| compound | space group | functional | result |
|---|---|---|---|
| Na[B(OH)3][B3O3F2(OH)2] | No. 2 | r2SCAN | 2p orbital population per F atom (occupied states) 5.6; occupied F 2p band center relative to the valence band maximum -3.02 eV |
| CeRuH4 | No. 63 | r2SCAN | 1s orbital population per H atom (occupied states) 1.1; centroid of the occupied H 1s PDOS (EF = 0) -5.97 eV |